DFT results

Formula	Space group	System	Theory	Remark	Result
tetragonal Pd3NiAu2	P4/mmm	AFM, alternating (100) planes	DFT (PBEsol)	-	density of states N(E) averaged over approximately E_F ± 0.4 eV 1.167 states/eV per atom; largest on-site spin moment 0.667 μB; energy with respect to the ferromagnetically initialized state 70.97 meV per Ni atom
FeSi	Pm-3m	-	DFT (LDA)	-	atomic volume 10 A^3/atom
PuIr3B2	P6/mmm	+2.4% biaxial strain in the (0001) plane	DFT (PBEsol)	-	atomic volume 14 A^3/atom
SrCd2YTe4	P2/m	-	DFT (LDA)	doubtful: the average over energy may be far from the value at the Fermi level itself, and can even change the other way	density of states N(E) averaged over approximately E_F ± 0.4 eV 0.370 states/eV per atom